DFT results

Calculations on orthorhombic Sc4CP2 (Pbam) with r2SCAN yield a bulk resistivity times mean free path along the axis where the product is largest of 43.9 ×10⁻¹⁶ Ω m² and a degree of spin polarization of the current of -3 %.